Calculated properties

phonons at Γ and the response to a field (r2SCAN+rVV10) gives PdGeS3 (C2/m) (temperature: 300, bands: hse06, carriers: holes, doping: 19) an ε_s (AMSET input) of 8.2 and an effective polar optical phonon energy ħω_po of 38 meV.